Compound & System & Theory & Remark & Result \\
\hline
clean InSb(110) & reaction Zn(CH3)2(g) → ZnCH3* + CH3* (dissociative adsorption; ZnCH3 goes to the Sb atom and CH3 to the In atom) at two bonded surface atoms (bare In and bare Sb), 1.80 nm² cell & HSE06-D3(BJ)//r2SCAN+rVV10 & r2SCAN+rVV10 missed its lab check on barriers; a lower path may exist & E$_{a}$ (relative to the adsorbed state) 0.58 eV; ΔE$_{TS}$ with reactants at infinite separation as reference -0.28 eV; activation energy of the reverse reaction 0.80 eV; maximum uphill energy along the reaction pathway, from any state to any later one 0.58 eV \\
CuCl(110) & ligand transfer Cl* + BBr3 → Br* + BClBr2, which hands Br to a top Cu atom (originally bonded to 3 Cl), 1.60 nm² cell & r2SCAN+rVV10 & this method missed its lab check on barriers; the whole slab distorted, so it may not be the real surface & activation energy E$_{a}$, referenced to the adsorbed state 0.51 eV; saddle-point energy relative to the separated reactants -0.11 eV; backward barrier from an intermediate 0.14 eV \\
clean (110) surface of W & reaction WCl5 → WCl4* + Cl* (dissociative adsorption), 1.13 nm² cell & RPBE//r2SCAN+rVV10 & r2SCAN+rVV10 missed its lab check on barriers; a barrierless path may exist; a lower path may exist & E$_{a}$ (relative to the adsorbed state) 0.38 eV; ΔE$_{TS}$ with reactants at infinite separation as reference -3.16 eV; activation energy of the reverse reaction 0.39 eV \\
amorphous SiOₓ with x = 1.75 (modelled as Si40O70) & reaction Si-Si + NH3 → Si-NH2 + H-Si of one molecule with one Si-Si bond, mean over 3 typical bonds & rev-vdW-DF2 on r2SCAN+rVV10 geometries & barely checked against measurements; the glass is a bond-switching model; probably about 0.2 eV too low, to judge by coupled cluster on molecules; many such bonds gave no path; at some sites the search may have missed a lower form; at some sites it includes the molecule's move from another atom, where it may react more easily & reaction barrier measured from the molecule's most stable state beside the bond 2.88 eV \\
β-Si$_{3}$N$_{4}$(0001) terminated with 6.0 NH$_{2}$ and 6.0 NH groups per nm² & reaction N-H* + B(OiPr)3 → N-B(OiPr)2* + iPrOH (first ligand exchange), 1.50 nm² cell & rev-vdW-DF2//r2SCAN+rVV10 & r2SCAN+rVV10 missed its lab check on barriers; a higher saddle may lie on the way & forward barrier from the adsorbed state 1.39 eV; saddle-point energy relative to the reactant asymptote 0.68 eV; ΔE‡_rev (adsorbed products → TS) 1.12 eV; overall energy barrier including desorption (largest rise from any state to a subsequent one) 1.39 eV \\
hydroxylated α-Al2O3(0001), with 15.3 bridging OH per nm² & reaction O-GaMe2* + H2O → O-GaMe(OH)* + CH4 (co-reactant's ligand exchange; following O-H* + GaMe3 → O-GaMe2* + CH4; the grafted Ga is bonded to one O and one OH of the surface), 1.37 nm² cell & rev-vdW-DF2//r2SCAN+rVV10 & r2SCAN+rVV10 missed its lab check on barriers & forward barrier from the adsorbed state 1.10 eV; saddle-point energy relative to the reactant asymptote 0.42 eV; ΔE‡_rev (adsorbed products → TS) 1.43 eV \\
clean Si(001)-(2×1) under +1.5% biaxial strain & reaction C (second layer) + Si (top layer) → C (top layer) + Si (second layer) (direct exchange between the top two layers; the two bonded atoms swap places directly, with no adatom or vacancy to help), 2.44 nm² cell & RPBE//r2SCAN+rVV10 & not checked against measurements; the reference surface relaxed to a lower form & activation energy (largest minimum-to-saddle rise) 1.63 eV; ΔE‡_rev, largest rise from a minimum to a saddle 2.09 eV \\
bare RuO2(110) & reaction NH3 → NH2* + H* (dissociative adsorption), 1.18 nm² cell & RPBE//r2SCAN+rVV10 & r2SCAN+rVV10 missed its lab check on barriers; its electronic state is in doubt; r2SCAN+rVV10's magnetism here may be an artefact & E$_{a}$ (relative to the adsorbed state) 0.64 eV; ΔE$_{TS}$ with reactants at infinite separation as reference -0.53 eV; activation energy of the reverse reaction 0.05 eV \\
Si(100)-2×1 with the dangling bond of every dimer atom saturated by one Cl & etch step FNO(g) → F (held as an anion, near the surface but with no covalent bond to it) + NO (near the surface, with no covalent bond to it), with none of the surface's bonds parted, where the NO is held as a cation (the first reaction of FNO near the Si-Si back bond of (*Si)2(*SiCl)SiCl), 1.18 nm² cell & HSE06-D3(BJ)//r2SCAN+rVV10 & r2SCAN+rVV10 missed its lab check on barriers; a lower path may exist; another bond may react more easily; the saddle may be that of another motion & forward barrier from the adsorbed state 0.02 eV; saddle-point energy relative to the separated-reactant asymptote 0.07 eV; reverse barrier height 0.03 eV; largest energy rise from any state to a later one on the reaction profile (overall barrier) 0.07 eV \\
TiO$_{2}$(101) (anatase, clean surface) & etch step CF3I(g) → CF3 (on 1 O and 1 Ti) + I (on 1 Ti) (CF3I breaking its C-I bond), 1.16 nm² cell & r2SCAN+rVV10 & not checked against measurements & forward barrier from the adsorbed state 2.15 eV; saddle-point energy relative to the separated-reactant asymptote 1.58 eV; reverse barrier height 2.99 eV; largest energy rise from any state to a later one on the reaction profile (overall barrier) 2.15 eV \\
clean CuO(111) & ligand transfer O* + Hacac → O-H* + acac*, which hands acac to a top Cu atom (originally bonded to 3 O), 1.39 nm² cell & r2SCAN+rVV10 & not checked against measurements; no saddle was found; r2SCAN+rVV10 distorts this crystal's cell; the barrier from the intact adsorbed state is unknown & reaction barrier with respect to the path's starting point 0.00 eV \\
bare GaP(110) & reaction H2Se(g) → SeH* + H* (dissociative adsorption; SeH goes to the Ga atom and H to the P atom) at two bonded surface atoms (bare Ga and bare P), 1.25 nm² cell & HSE06-D3(BJ)//r2SCAN+rVV10 & r2SCAN+rVV10 missed its lab check on barriers & forward barrier from the adsorbed state 0.74 eV; saddle-point energy relative to the reactant asymptote -0.37 eV; activation barrier for the reverse reaction 1.20 eV \\